AgNCO [#160], in the unit cell of NaNCO by OFR2 → calculated direct band gap 1.574 eV
Zr2InN [P63/mmc], -0.5% uniaxial strain along [0001] by r²SCAN → length of lattice vector a 3.298 Å, c-axis lattice parameter 14.82 Å, ρ 7.405 g/cc, mean nearest-neighbour (NN) spacing 2.483 Å, shortest Zr nearest-neighbour distance 2.274 Å, distance from zirconium to the furthest atom in its first coordination sphere 2.274 Å; vs experiment: unstrained Zr2InN (MAX phase, P63/mmc): a = 3.27, c = 14.83 Å; unstrained Zr2InN (P63/mmc): density = 7.53 g/cm³ (theoretical density from lattice parameters)
Y2CoNi3Si4 [P-4m2], +1.5% biaxial strain in the (100) plane by PET-OMat-S (machine-learned potential) → strain energy Es 4.700 meV atom⁻¹, average of the two in-plane principal stresses (tension taken as positive) 3.333 GPa
Cu3AgPb2Te6 [P1], +3% uniaxial strain along [001], other dimensions held by SevenNet-0 (machine-learned potential) → strain energy Es 3.784 meV atom⁻¹, uniaxial tensile stress (negative in compression) 1.251 GPa